formula; space group; case; method; result
Y3Sc2SiTe5; C2/m; -; HISS; electronic density of states near the Fermi level (within about 0.4 eV) 0.242 states/eV per atom
BaNiRuGe2; I-4m2; neutral Ru antisite on the Ni site, 25-atom cell; AM05; electronic density of states near the Fermi level (within about 0.4 eV) 0.427 states/eV per atom
W2Rh3Zn; P4/mmm; neutral Zn antisite on the Rh site (next to 4 Rh, 4 W and 4 Zn), 24-atom cell; PBEsol; electronic density of states near the Fermi level (within about 0.4 eV) 0.501 states/eV per atom
C14 Be2W; -; Zr dopant on a W site, 1 in 12; r²SCAN; electronic density of states near the Fermi level (within about 0.4 eV) 0.273 states/eV per atom
Ti2Pd3Te8Se2; P3m1; -; r²SCAN+D3(BJ); electronic density of states near the Fermi level (within about 0.4 eV) 0.569 states/eV per atom
MgMnIn4Se7S; Cm; -; r²SCAN; "electronic density of states near the Fermi level (within about 0.4 eV) 0.098 states/eV per atom; spin polarization around the Fermi energy 89.80 %; highest spin magnetic moment among all atomic sites 4.350 Bohr magnetons"
beta1-Ni3Si; -; Fe dopant on a Si site, 1 in 8; r²SCAN; "electronic density of states near the Fermi level (within about 0.4 eV) 0.564 states/eV per atom; spin polarization around the Fermi energy -31.03 %; total magnetic moment per cell 7.543 Bohr magnetons; highest spin magnetic moment among all atomic sites 3.338 Bohr magnetons"
Ni8Ge3Si; Imm2; neutral Ni vacancy (site 1 of 5), 36-atom cell; r²SCAN+rVV10; electronic density of states near the Fermi level (within about 0.4 eV) 0.531 states/eV per atom